Simulation summary

According to the study of doping limits (r2SCAN, against HSE06's band edges), SnGe2Se6 (I-42d) has a p-type pinning energy relative to the VBM of 0.03 eV, an n-type doping limit (E_CBM − EF) of 0.25 eV and a higher of the two doping limits, each measured into the gap from its band edge of 0.25 eV.
According to the study of doping limits (r2SCAN, against HSE06's band edges), inverse spinel MgIn2O4 (P4_122) has a p-type pinning energy relative to the VBM of 2.01 eV and an n-type doping limit (E_CBM − EF) of -0.76 eV.
At the the study of doping limits (r2SCAN, against HSE06's band edges) level, Ba2SnO3 (P21/c) shows a p-type pinning energy relative to the VBM of 0.62 eV.
According to the study of doping limits (r2SCAN, against HSE06's band edges), Ba3HfSn2O9 (P4/mmm) has a p-type pinning energy relative to the VBM of 0.70 eV and an n-type doping limit (E_CBM − EF) of -0.85 eV.
According to the study of doping limits (r2SCAN+rVV10, against HSE06's band edges), Cu2S3 (C2) has a p-type pinning energy relative to the VBM of -0.98 eV and an n-type doping limit (E_CBM − EF) of 0.47 eV.
At the the study of doping limits (r2SCAN, against HSE06's band edges) level, ordered CdTe0.5S0.5 (P3m1) shows a p-type pinning energy relative to the VBM of -0.57 eV and an n-type doping limit (E_CBM − EF) of -0.88 eV.
According to the study of doping limits (r2SCAN+rVV10, against HSE06's band edges), K2S (Pnma) has a p-type pinning energy relative to the VBM of 0.19 eV and an n-type doping limit (E_CBM − EF) of -0.07 eV.
At the the study of doping limits (r2SCAN, against HSE06's band edges) level, La2HgPdO6 (P2_1/c) shows a p-type pinning energy relative to the VBM of 1.11 eV.
At the the study of doping limits (r2SCAN+rVV10, against HSE06's band edges) level, Y2Ge3S3Br3 (P-31m) shows a p-type pinning energy relative to the VBM of 0.18 eV.
At the the study of doping limits (r2SCAN, against HSE06's band edges) level, ZnBeSiO4 (R-3) shows a p-type pinning energy relative to the VBM of 1.28 eV and an n-type doping limit (E_CBM − EF) of 0.66 eV.
According to the study of doping limits (r2SCAN, against HSE06's band edges), SrPdO3 (Cmcm) has a p-type pinning energy relative to the VBM of -0.41 eV and an n-type doping limit (E_CBM − EF) of 0.01 eV.
According to the study of doping limits (r2SCAN, against HSE06's band edges), MgAl2SiC3 (P6_3mc) has a p-type pinning energy relative to the VBM of 1.06 eV, an n-type doping limit (E_CBM − EF) of 2.02 eV and a doping limit (lesser of n-type and p-type) of 1.06 eV.